First-principles data

a-SiO2 gate dielectric on Si3Ge by r2SCAN with hybrid band edges (remark: a learned potential made the glass; this method failed its lab check) -> conduction band offset Ec(SiO2) − Ec(Si3Ge) 3.341 eV, valence band offset Ev(Si3Ge) − Ev(SiO2) 5.574 eV
rhombohedral Pt3Te4(0001) contact to orthorhombic Ba2PdF6(111) by r2SCAN+rVV10 with HSE06 band edges (remark: this method failed a lab check: a barrier's change between two metals on one substrate) -> n-type SBH 2.44 eV, p-type SBH 1.58 eV
Lu5Si3 on diamond(110) by r2SCAN with HSE06 band edges (remark: this method failed its lab check) -> n-type SBH 4.24 eV, p-type SBH 1.06 eV
As in place of Si at the interface of CoSi(001) on Si(001), 1.35×10¹⁴ per cm² by DFT-r2SCAN (remark: a nearly equal site gives another shift; an idealized interface; this method failed its lab check) -> barrier height for electrons (ΦB,n) 0.33 eV, Schottky barrier height for holes 0.44 eV
a-Sc0.6Y0.4O1.5 gate dielectric on ML MoS2 by r2SCAN with hybrid band edges (remark: a learned potential made the glass; this method failed its lab check) -> conduction band offset Ec(Sc0.6Y0.4O1.5) − Ec(MoS2) 3.191 eV, valence band offset Ev(MoS2) − Ev(Sc0.6Y0.4O1.5) 0.532 eV
Pd2As on ZnO(10-10) by r2SCAN with HSE06 band edges (remark: this method failed its lab check) -> n-type SBH 0.25 eV, p-type SBH 2.25 eV
BaSi6 on AlN(000-1) by r2SCAN with HSE06 band edges (remark: this method failed its lab check) -> n-type SBH 1.49 eV, p-type SBH 4.12 eV
Pb(001) on top of CaMoO4(112) by r2SCAN+rVV10 with HSE06 band edges -> n-type SBH 0.58 eV